Relaxed structures from a DFT study of these cases:
- an antiparallel bilayer of MgCl2 in AbC AcB stacking; sites lettered from the bottom, anions in capitals
- an antiparallel bilayer of MgCl2 midway between AbC AcB and AbC BaC stacking; sites lettered from the bottom, anions in capitals
- an antiparallel bilayer of MgCl2 in AbC CbA stacking; sites lettered from the bottom, anions in capitals
- an antiparallel bilayer of MgCl2 sliding from AbC AcB to AbC BaC stacking; sites lettered from the bottom, anions in capitals
- an antiparallel bilayer of MgCl2 with its upper layer shifted 1/6 of the cell's long diagonal from AbC CbA stacking; sites lettered from the bottom, anions in capitals
- an antiparallel bilayer of MgCl2 with its upper layer shifted 5/12 of the cell's long diagonal from AbC CbA stacking; sites lettered from the bottom, anions in capitals

They can include metastable forms, forms that only their symmetry keeps from distorting, and reference structures, such as a clean host or a free molecule. Many lattices were held, and may come from another functional.

A free-standing sheet (4 Cl and 2 Mg atoms), relaxed in r2SCAN+rVV10:
6
Lattice="3.1286 -1.8063 0 3.1286 1.8063 0 0 0 23" pbc="T T F"
Cl 0 0 6.926
Mg 2.086 0 8.295
Cl 4.172 0 9.664
Cl 4.172 0 13.336
Mg 2.086 0 14.705
Cl 0 0 16.074

A free-standing sheet (4 Cl and 2 Mg atoms), relaxed in r2SCAN+rVV10 with the layers' lateral shift held:
6
Lattice="3.1286 -1.8063 0 3.1286 1.8063 0 0 0 23" pbc="T T F"
Cl 0.004 0 7.034
Mg 2.087 0 8.403
Cl 4.166 0 9.772
Cl 5.219 0 13.228
Mg 3.127 0 14.597
Cl 1.039 0 15.966

A free-standing sheet (4 Cl and 2 Mg atoms), relaxed in r2SCAN+rVV10:
6
Lattice="3.1286 -1.8063 0 3.1286 1.8063 0 0 0 23" pbc="T T F"
Cl 0 0 7.199
Mg 2.086 0 8.568
Cl 4.172 0 9.937
Cl 0 0 13.063
Mg 4.172 0 14.432
Cl 2.086 0 15.801

A free-standing sheet (4 Cl and 2 Mg atoms), relaxed in r2SCAN+rVV10 with the layers' lateral shift held:
6
Lattice="3.1286 -1.8063 0 3.1286 1.8063 0 0 0 23" pbc="T T F"
Cl 6.255 0 7.175
Mg 2.085 0 8.544
Cl 4.174 0 9.912
Cl 0.52 0 13.088
Mg 4.693 0 14.456
Cl 2.608 0 15.825

A free-standing sheet (4 Cl and 2 Mg atoms), relaxed in r2SCAN+rVV10 with the layers' lateral shift held:
6
Lattice="3.1286 -1.8063 0 3.1286 1.8063 0 0 0 23" pbc="T T F"
Cl -0.001 0 7.155
Mg 2.085 0 8.524
Cl 4.172 0 9.893
Cl 1.044 0 13.107
Mg 5.214 0 14.476
Cl 3.128 0 15.845

A free-standing sheet (4 Cl and 2 Mg atoms), relaxed in rev-vdW-DF2:
6
Lattice="3.1462 -1.8165 0 3.1462 1.8165 0 0 0 23" pbc="T T F"
Cl 0 0 6.939
Mg 2.097 0 8.315
Cl 4.195 0 9.691
Cl 4.195 0 13.309
Mg 2.097 0 14.685
Cl 0 0 16.061

A free-standing sheet (4 Cl and 2 Mg atoms), relaxed in rev-vdW-DF2 with the layers' lateral shift held:
6
Lattice="3.1462 -1.8165 0 3.1462 1.8165 0 0 0 23" pbc="T T F"
Cl 0.004 0 7.046
Mg 2.099 0 8.421
Cl 4.189 0 9.797
Cl 5.249 0 13.203
Mg 3.145 0 14.579
Cl 1.045 0 15.954

A free-standing sheet (4 Cl and 2 Mg atoms), relaxed in rev-vdW-DF2:
6
Lattice="3.1462 -1.8165 0 3.1462 1.8165 0 0 0 23" pbc="T T F"
Cl 0 0 7.201
Mg 2.097 0 8.577
Cl 4.195 0 9.952
Cl 0 0 13.048
Mg 4.195 0 14.423
Cl 2.097 0 15.799

A free-standing sheet (4 Cl and 2 Mg atoms), relaxed in rev-vdW-DF2 with the layers' lateral shift held:
6
Lattice="3.1462 -1.8165 0 3.1462 1.8165 0 0 0 23" pbc="T T F"
Cl 6.29 0 7.174
Mg 2.097 0 8.55
Cl 4.198 0 9.925
Cl 0.523 0 13.075
Mg 4.72 0 14.45
Cl 2.623 0 15.826

A free-standing sheet (4 Cl and 2 Mg atoms), relaxed in rev-vdW-DF2 with the layers' lateral shift held:
6
Lattice="3.1462 -1.8165 0 3.1462 1.8165 0 0 0 23" pbc="T T F"
Cl -0.001 0 7.153
Mg 2.097 0 8.529
Cl 4.196 0 9.904
Cl 1.05 0 13.096
Mg 5.243 0 14.471
Cl 3.146 0 15.847

A free-standing sheet (4 Cl and 2 Mg atoms), relaxed in optB86b-vdW:
6
Lattice="3.1406 -1.8132 0 3.1406 1.8132 0 0 0 23" pbc="T T F"
Cl 0 0 6.943
Mg 2.094 0 8.322
Cl 4.188 0 9.7
Cl 4.188 0 13.3
Mg 2.094 0 14.678
Cl 0 0 16.057

A free-standing sheet (4 Cl and 2 Mg atoms), relaxed in optB86b-vdW with the layers' lateral shift held:
6
Lattice="3.1406 -1.8132 0 3.1406 1.8132 0 0 0 23" pbc="T T F"
Cl 0.005 0 7.047
Mg 2.096 0 8.425
Cl 4.181 0 9.804
Cl 5.241 0 13.196
Mg 3.139 0 14.575
Cl 1.042 0 15.953

A free-standing sheet (4 Cl and 2 Mg atoms), relaxed in optB86b-vdW:
6
Lattice="3.1406 -1.8132 0 3.1406 1.8132 0 0 0 23" pbc="T T F"
Cl 0 0 7.201
Mg 2.094 0 8.579
Cl 4.188 0 9.956
Cl 0 0 13.044
Mg 4.188 0 14.421
Cl 2.094 0 15.799

A free-standing sheet (4 Cl and 2 Mg atoms), relaxed in optB86b-vdW with the layers' lateral shift held:
6
Lattice="3.1406 -1.8132 0 3.1406 1.8132 0 0 0 23" pbc="T T F"
Cl 6.279 0 7.172
Mg 2.093 0 8.55
Cl 4.191 0 9.928
Cl 0.522 0 13.072
Mg 4.711 0 14.45
Cl 2.619 0 15.828

A free-standing sheet (4 Cl and 2 Mg atoms), relaxed in optB86b-vdW with the layers' lateral shift held:
6
Lattice="3.1406 -1.8132 0 3.1406 1.8132 0 0 0 23" pbc="T T F"
Cl -0.001 0 7.152
Mg 2.093 0 8.53
Cl 4.188 0 9.908
Cl 1.048 0 13.092
Mg 5.234 0 14.47
Cl 3.14 0 15.848

A free-standing sheet (4 Cl and 2 Mg atoms), relaxed in LDA:
6
Lattice="3.0835 -1.7802 0 3.0835 1.7802 0 0 0 23" pbc="T T F"
Cl 0 0 6.996
Mg 2.056 0 8.361
Cl 4.111 0 9.726
Cl 4.111 0 13.274
Mg 2.056 0 14.639
Cl 0 0 16.004

A free-standing sheet (4 Cl and 2 Mg atoms), relaxed in LDA with the layers' lateral shift held:
6
Lattice="3.0835 -1.7802 0 3.0835 1.7802 0 0 0 23" pbc="T T F"
Cl 0.003 0 7.105
Mg 2.057 0 8.47
Cl 4.107 0 9.836
Cl 5.143 0 13.164
Mg 3.082 0 14.53
Cl 1.025 0 15.895

A free-standing sheet (4 Cl and 2 Mg atoms), relaxed in LDA:
6
Lattice="3.0835 -1.7802 0 3.0835 1.7802 0 0 0 23" pbc="T T F"
Cl 0 0 7.283
Mg 2.056 0 8.648
Cl 4.111 0 10.013
Cl 0 0 12.987
Mg 4.111 0 14.352
Cl 2.056 0 15.717

A free-standing sheet (4 Cl and 2 Mg atoms), relaxed in LDA with the layers' lateral shift held:
6
Lattice="3.0835 -1.7802 0 3.0835 1.7802 0 0 0 23" pbc="T T F"
Cl 6.165 0 7.251
Mg 2.055 0 8.616
Cl 4.114 0 9.982
Cl 0.513 0 13.018
Mg 4.625 0 14.384
Cl 2.571 0 15.749

A free-standing sheet (4 Cl and 2 Mg atoms), relaxed in LDA with the layers' lateral shift held:
6
Lattice="3.0835 -1.7802 0 3.0835 1.7802 0 0 0 23" pbc="T T F"
Cl 0 0 7.228
Mg 2.055 0 8.593
Cl 4.112 0 9.959
Cl 1.028 0 13.041
Mg 5.139 0 14.407
Cl 3.083 0 15.772

A free-standing sheet (4 Cl and 2 Mg atoms), relaxed in r2SCAN+rVV10 with the layers' lateral shift held:
6
Lattice="3.1286 -1.8063 0 3.1286 1.8063 0 0 0 23" pbc="T T F"
Cl 3.128 1.802 7.102
Mg 2.085 -0.001 8.471
Cl 4.172 0.005 9.84
Cl 1.044 0.446 13.16
Mg 5.214 0.453 14.529
Cl 3.128 0.455 15.898
